| formula | space group | case | functional | remark | E_vac − E_CBM [eV] | experiment |
|---|---|---|---|---|---|---|
| orthorhombic Ge3Si2Sn | Pmn21, No. 31 | (100) surface, 6.1 Å layer with hydrogen surface passivation | HSE06 | - | 2.94 | - |
| α-Bi2O3 | P21/c | (100) surface, 10.8 Å film | PBE+D3 | - | 2.01 | - |
| monoclinic Hf2S6Ti | C2/m, No. 12 | nanosheet, layer count 2 | rev-vdW-DF2 | - | 5.80 | - |
| phenacite-type trigermanium tetranitride | - | (0001) surface, slab thickness = 6.2 Å | PBE+D3 | - | 5.02 | - |
| wurtzite zinc telluride | - | (10-10) surface, slab thickness = 3.7 Å | PBEsol | - | 3.15 | ZnTe (F-43m): electron affinity 3.5 eV (approximate value) |
| cubic strontium difluoride | Fm-3m, No. 225 | (110) surface, slab thickness = 8.2 Å | r2SCAN | - | 0.55 | - |
| monoclinic ordered Al0.5Ga0.5As | Cm, No. 8 | (010) surface, slab thickness = 6.0 Å | HSE06@PBE | - | 4.24 | - |
| orthorhombic MoSeTe | Pmn21, No. 31 | nanosheet, 1L | HSEsol | doubtful | 4.95 | - |
| In2GaSb2As | Cm | (010) surface, 6.7 Å film | PBE | - | 4.36 | - |
| low-cristobalite gallium(III) phosphate | - | (110) surface, slab thickness = 9.9 Å | PBE+D3 | - | 4.14 | - |
| Cd2ZnSeTe2 | Imm2 | (010) surface, 8.8 Å film | LDA | - | 4.41 | - |
| tetragonal O2PbSn | P4mm, No. 99 | nanosheet, layer count 2 | HSE06@PBE | doubtful | 3.96 | - |
| tetragonal lanthanum copper oxyselenide (LaCuOSe) | P4/nmm, No. 129 | (100) surface, slab thickness = 4.0 Å | PBEsol | - | 2.89 | - |
| tetragonal MgMnN2 | I-42d, No. 122 | (110) surface, slab thickness = 6.4 Å | PBEsol | doubtful | 4.04 | - |
| β-gallium sesquioxide | - | (001) surface, slab thickness = 17.1 Å | PBE | - | 5.80 | Ga2O3 (C2/m): electron affinity 4 eV (approximate) |
| YNbO4 | P21 | (100) surface, 5.1 Å film | PBE | - | 4.07 | - |
| orthorhombic ditantalum pentoxide (Ta2O5) | Pmmn, No. 59 | (010) surface, slab thickness = 13.1 Å | PBE | - | 4.53 | Ta2O5 (phase not stated): electron affinity 3.2 eV |
| orthorhombic ordered SnS1.5Se0.5 | Pmc21, No. 26 | nanosheet, 1L | HSE03 | doubtful | 5.23 | - |
| Al6C3S2Se | - | (10-10) surface slab, approximately 10 Å in thickness, {11-20}-oriented in the parent hexagonal frame, scandium in place of the outermost aluminum | PBE | - | 1.86 | - |
| boron nitride (BN) | - | nanosheet | PBEsol | - | 1.24 | - |
| rhombohedral Cd2HgMg2S5 | R3m, No. 160 | (11-20) surface, slab thickness = 8.2 Å | PBE+D3 | - | 3.77 | - |
| CuPt-ordered In0.5Ga0.5Sb | - | (11-20) surface, slab thickness = 6.8 Å | PBE | - | 4.44 | - |
| orthorhombic ordered Hf0.5Ti0.5S2 | Cmmm, No. 65 | (010) surface, slab thickness = 8.4 Å | PBEsol | - | 5.94 | - |
| orthorhombic Pb2S3Sn | Immm, No. 71 | (001) surface, slab thickness = 12.4 Å | r2SCAN | - | 3.15 | - |
| orthorhombic dicesium trisulfide (Cs2S3) | Cmc21, No. 36 | (100) surface, slab thickness = 15.1 Å | LDA | - | 3.04 | - |
| trigonal lutetium(III) fluoride (LuF3) | P-3m1, No. 164 | (10-10) surface, slab thickness = 6.7 Å | PBE | - | 2.02 | - |
| rhombohedral ordered GaTe0.5Se0.5 | R3m, No. 160 | nanosheet, layer count 4 | rVV10 | doubtful | 4.34 | - |
| rutile-type magnesium dihydride | - | (001) surface, slab thickness = 4.5 Å | PBEsol | - | 2.05 | - |
| orthorhombic Ga2InP3 | Cmc21, No. 36 | (110) surface, slab thickness = 7.7 Å | r2SCAN | - | 3.66 | - |
| rhombohedral ordered Cd0.5Zn0.5O | R3m, No. 160 | (11-20) surface, slab thickness = 3.4 Å | HSE06 | - | 3.45 | - |
| tetragonal MgO2Pb | P4/nmm, No. 129 | (100) surface, slab thickness = 8.0 Å | PBE+D3(BJ) | - | 3.04 | - |
| HfTiO4 | P2/c | (001) surface, 7.6 Å film | PBE | - | 4.00 | - |